Computed values

orthorhombic W2VCrN4 (Pmm2, #25) | PW91 | calculated band gap 0.00 eV
monoclinic TiPtNi2Si4 (Pm, #6), pressurized to 10 GPa | DFT-LDA | lattice constant a 5.574 Å | lattice constant b 2.880 Å | lattice constant c 6.243 Å | density 7.832 g/cm³ | mean distance to the nearest neighbour 2.335 Å | shortest distance from Pt to its first shell of neighbours 2.425 Å